DFT results

We ran r²SCAN on a (11-20) slab of Y2CF2 (P-3m1) (9.1 Å thick) and found that its E_surf is 1.65 J m⁻².

When a (101) slab of TaRu5Si4 (P4/mmm) (11.4 Å thick) is calculated with SG4 (remark: doubtful: it includes the strain energy of another functional's geometry), the E_surf is 3.20 J m⁻².

When the (010) surface of YPt2In (P21/m) (10.9 Å film) is calculated with r²SCAN, the E_surf is 1.42 J m⁻².

When a (11-20) slab of ordered BaCd0.5Zn0.5OS (P3m1) (6.1 Å thick) is calculated with r²SCAN, the E_surf is 0.55 J m⁻².

We ran r2SCAN+SOC on a (11-20) slab of Ta2NbWC3 (R3m) (7.7 Å thick) (remark: doubtful: it includes the strain energy of another functional's geometry) and found that its E_surf is 3.30 J m⁻².

When a (010) slab of Mn2B (dimanganese boride) (Fddd) (7.1 Å thick) is calculated with GGA-PBEsol, the E_surf is 3.92 J m⁻².

We ran TPSS on a (010) slab of KCl2 (C2/m) (10.8 Å thick) (remark: doubtful: it includes the strain energy of another functional's geometry) and found that its E_surf is 0.26 J m⁻².

When a (110) slab of Hf3MnN (Cmcm) (9.3 Å thick) is calculated with r²SCAN (remark: doubtful), the E_surf is 1.78 J m⁻².

We ran HSE on a (11-20) slab of anti-CdCl2-type diyttrium carbide (8.9 Å thick) (remark: doubtful: it includes the strain energy of another functional's geometry) and found that its E_surf is 1.42 J m⁻².

When a (11-20) slab of TaCoNiSi3 (R3m) (7.7 Å thick) is calculated with MACE-MPA-0 (machine-learned potential), the E_surf is 1.79 J m⁻².

We ran GGA-PBEsol on a (001) slab of Pt8Te (I4/mmm) (5.9 Å thick) and found that its E_surf is 1.78 J m⁻².

When a (001) slab of FePt2Ni6 (C2/m) (14.4 Å thick) is calculated with HSE (remark: doubtful: it includes the strain energy of another functional's geometry), the E_surf is 1.73 J m⁻².